Compound, Symmetry, Theory, Modulus of rigidity [GPa], Young's modulus (Y) [GPa], Poisson's ratio (μ), Mass density [g/cm3], Bulk modulus under hydrostatic loading [GPa], Universal anisotropy factor AU
CaYCo4Ge4, P4/mmm, r2SCAN, 74.7, 179, 0.20, 6.84, 98.1, 0.08
Sr2Fe2OS2F2, I4/mmm, r2SCAN, 43.7, 111, 0.27, 4.62, 76.1, 0.29
WNi5Cu2, I4/mmm, r2SCAN, 89.4, 236, 0.32, 11.1, 221, 0.90
PtAg4Au, C2/m, r2SCAN, 36.2, 99.6, 0.38, 13.5, 133, 1.3
TaNi4Pt, F-43m, r2SCAN, 125, 324, 0.29, 14, 260, 0.02
Hf2TiN2, C2/m, r2SCAN, 133, 331, 0.25, 11, 218, 0.13
Hf2MoCu, P4/mmm, r2SCAN, 53.1, 142, 0.33, 12.2, 141, 0.07
TlCr3S5, C2/m, r2SCAN, 35.5, 88.4, 0.24, 5.00, 56.3, 0.42
Sc4C2TeS, P-6m2, r2SCAN, 80.2, 197, 0.23, 4.51, 119, 0.00
Ag2ZnAl2, C2/c, r2SCAN, 36.4, 97.0, 0.33, 6.96, 91.4, 1.2
BaSrRuO4, I4mm, r2SCAN, 67.3, 173, 0.28, 6.37, 131, 0.32
Y2Sc2Ge2C, I4/mmm, r2SCAN, 70.6, 169, 0.19, 4.86, 91.5, 0.22